Calculated properties

At the rev-vdW-DF2 level, SiF₂I₂ surface species on a CoSi₂(111) slab with silicon termination (remark: this method missed its lab check) shows a chemisorption or physisorption energy (negative if bound) of -0.47 eV and a ΔE_form (ref. HF(g), SiH₄(g), HI(g), H₂(g)) of -4.23 eV.
At the ωB97M-V//r²SCAN+rVV10 level, the reaction Ga* + 3 F* + Hdmae(g) → Ga vacancy + GaF2(dmae)(g) + HF(g) (dmae = 2-dimethylaminoethoxide) at a top Ga atom (originally bonded to 3 F and 2 O) on surface-fluorinated β-Ga₂O₃(010), 11.6 F nm⁻² (1.37 nm² slab cell) (remark: r2SCAN+rVV10 missed its lab check on which materials etch; the surface is metastable, as it has a lower form) shows an overall reaction energy, normalised to the number of atoms removed of 3.84 eV.